La2Ag5PtAl4 (No. 65) by DFT-r2SCAN => average bond length from Pt to its 8 closest atoms 2.701 Å